2H-WSe2 (P63/mmc, hexagonal), Pd dopant on a W site
functional: DD-RSH-CAM
remark: a charge may not be stable
minimum stable charge state: -2 e

the reaction CH2CH(O)CHCH* → CH2CHO* + C2H2* on Mo(110)
functional: harmonic transition-state theory on r²SCAN+rVV10//rev-vdW-DF2
remark: the same calculation in rev-vdW-DF2 missed its lab check on barriers; the barrier may be too low, as DFT didn't follow the whole path
log10(k_f/s⁻¹) at 200 °C: 9.6
log10(k_f/s⁻¹) at 300 °C: 10.2
log10(k_f/s⁻¹) at 400 °C: 10.6
log10 of the backward rate constant in site⁻¹ s⁻¹ at 300 °C and unit coverages: -0.4

monoclinic HfO2 (P21/c), Se on O's site, on the O site with 4 Hf neighbours at a mean 2.20 Å, net spin 1 μB at charge +5 and 0 μB at charge +4
functional: HISS
remark: it has rearranged away from the named sites; one charge is never the lowest (negative U); an unsure charge correction; the host itself traps this carrier about as well; this method missed its lab check
transition level ε(5+/4+) measured from the VBM: 0.40 eV
transition level ε(5+/4+) measured down from the CBM: 6.18 eV

CH3Br(a) → CH3(a) + Br(a) on the Si-terminated (111) face of TiSi2, Strukturbericht C54
functional: harmonic transition-state theory on rev-vdW-DF2
remark: this method missed its lab check on barriers
log10(k_f/s⁻¹) at 200 °C: 5.4
log10(k_f/s⁻¹) at 300 °C: 6.7
log10(k_f/s⁻¹) at 400 °C: 7.6
log10 of the backward rate constant in site⁻¹ s⁻¹ at 300 °C and unit coverages: -3.9
log10 of the reaction probability per gas-surface collision at 300 °C: -5.3

single Co atom on bicrystalline freestanding monolayer h-BN, 21.8° tilt boundary, 5-7 ring structure with N-N bonds, landing site when arriving from above, periodic 96-atom sheet
functional: HSE06+rVV10 on r²SCAN+rVV10 geometries
remark: the cell has a second, opposite boundary
absolute HOMO level on the vacuum scale, atom side: -3.91 eV
lowest unoccupied level relative to vacuum on the atom side: -2.05 eV

Al in place of one Sc atom 4.9 Å below the Al/Sc-terminated Al3Sc(111) surface
functional: rev-vdW-DF2
Δz of Al from the topmost clean-surface atoms (positive outward): -4.83 Å
off-site relaxation distance of aluminum: 0.08 Å
distance of the aluminum atom from the nearest neighboring aluminum atom: 2.83 Å
Bader charge of the aluminum atom: 0.17 e
maximal displacement magnitude among host atoms: 0.05 Å

an isolated pair of neutral Li and F atoms, lowest electronic state found, classical scattering by the repulsive part of the potential, by centre-of-mass energy
functional: scalar-relativistic PBE0
remark: not checked against measurements
momentum-transport cross section for collisions at 100 eV: 0.959 Å²
momentum-transport cross section for collisions at 300 eV: 0.392 Å²
momentum-transport cross section for collisions at 1000 eV: 0.135 Å²
momentum-transport cross section for collisions at 3000 eV: 0.0403 Å²

Hf0.5Zr0.5O2 in the tetragonal P42/nmc phase with 12.5% silicon substitution on the cation sublattice, cell and ions relaxed to zero stress, single Hf14Zr14Si4O64 SQS cell
functional: r²SCAN+rVV10
remark: the tetragonal cell is distorted, and is tetragonal only on average
mean atomic charge of Si from Bader analysis: 3.31 e
mean atomic charge of Hf from Bader analysis: 2.74 e
mean atomic charge of Zr from Bader analysis: 2.70 e
mean atomic charge of O from Bader analysis: -1.40 e